Calculated properties

HISS gives a regular C-C bond with added H and OH near the interface of SiO2 on the polar faces of 4H-SiC (model 4) (1.1 Å deep in 4H-SiC, interface 1, Si-face (0001) 4H-SiC/SiO₂) (remark: one site in one model; a lower structure may be missing; the defect moves or rebonds away from this site; its depth differs with its charge; the same calculation in HSE06 missed its lab check) a transition level above valence band of 4H-SiC (+1/0) of 1.18 eV.